First-principles data

Task: estimate the DFT-r2SCAN result for triclinic ordered RbKAgAs<sub>0.5</sub>P<sub>0.5</sub> [P1, No. 1].
Answer: lattice parameter a 6.050 Å, b lattice parameter 6.306 Å, cell parameter along the c axis 6.613 Å, crystal density 3.879 g/cm^3 and average nearest-neighbour interatomic distance 2.947 Å

Task: estimate the DFT-PBEsol result for hexagonal USn [P6<sub>3</sub>/mmc, No. 194].
Answer: formation enthalpy 0.5 eV atom⁻¹

Task: estimate the WC result for orthorhombic Co<sub>4</sub>Al<sub>3</sub>Ge [Pmmm, No. 47] (-1% [001] uniaxial strain).
Answer: magnetic moment per atom 0.2 μ_B/atom

Task: estimate the DFT-PBEsol result for cubic Mg<sub>2</sub>Sc<sub>6</sub>N [Fm-3m, No. 225] (remark: without LO-TO splitting).
Answer: top zone-centre optical mode 415 1/cm

Q: What does DFT-r2SCAN give for L12 Fe<sub>3</sub>Ga [Pm-3m, No. 221]?
A: The formation enthalpy is -0.1 eV atom⁻¹.

Task: estimate the DFT-PBEsol result for orthorhombic Sr<sub>4</sub>Rh<sub>3</sub>P [Pmm2, No. 25].
Answer: density of states within about 0.2 eV of the Fermi energy 0.700 states/eV per atom, G<sub>H</sub> 20.80 GPa, Hill Young's modulus E<sub>H</sub> 54.47 GPa, polycrystalline Poisson's ratio ν (Hill average) 0.309, polycrystalline longitudinal sound velocity 3.704 km/s and polycrystalline transverse sound velocity 1.947 km/s

Task: estimate the DFT-PBEsol result for monoclinic Bi<sub>2</sub>YS<sub>4</sub>Cl [C2/m, No. 12] (under an applied pressure of 1.5 GPa).
Answer: V/N 23 Å^3/atom

Q: What does DFT-PBEsol give for Zn2SeO [P-4m2]?
A: The formation enthalpy is -1.0 eV atom⁻¹.